DFT results

## BaAg2Sn2 (I4/mmm)
r²SCAN results
vibrational Helmholtz energy A_vib at 50 K: 15 meV per atom
vibrational Helmholtz energy A_vib at 100 K: 6 meV per atom
vibrational Helmholtz energy A_vib at 200 K: -27 meV per atom
vibrational Helmholtz energy A_vib at 298 K: -72 meV per atom
vibrational Helmholtz energy A_vib at 600 K: -254 meV per atom
vibrational Helmholtz energy A_vib at 1000 K: -555 meV per atom